Computed values

## RbAuSe2 (space group P4/mbm)
HSEsol results
calculated smallest valence-to-conduction band separation at the same k-point: 2.16 eV
crystallographic density Dx: 6.28 g/cc
formation energy with respect to competing phases: -34 meV per atom

## MnVO3 (space group Cc)
r²SCAN+rVV10 results
largest atomic magnetic moment: 3.74 μB
saturation magnetization: 1.39 T
absolute spin polarisation at the Fermi level: 100 %
energy of the lowest non-ferromagnetic order relative to the ferromagnetic state: 11 meV per magnetic atom